{"formula": "gas-phase dissociative electron attachment e⁻ + C6H5Cl → C6H4Cl⁻ (SMILES Clc1[c]cccc1) + H", "case": "parent molecule: chlorobenzene", "xc": "B2GP-PLYP-D3(BJ)//ωB97X-D3(BJ)", "remark": "not checked against measurements", "thermochemical threshold energy at 0 K [eV]": 3.14}
{"formula": "Si dangling-bond centre with three Si neighbours near the interface of SiO₂ and Si₀.₇₅Ge₀.₂₅(001) strained to Si", "case": "0.8 Å into the Si0.75Ge0.25 from interface 2, total charge 0, reaction: Si-H + HF → Si-F + H2", "xc": "RPBE + transition-state theory with a kT/h prefactor", "remark": "one path at one site in one model; not checked against measurements", "log10 of the zero-point-corrected forward rate per second (at 125 °C)": -2.0, "log10 of the zero-point-corrected forward rate per second (at 400 °C)": 4.3, "log10 of the zero-point-corrected reverse rate per second (at 125 °C)": -7.0, "log10 of the zero-point-corrected reverse rate per second (at 400 °C)": 1.4}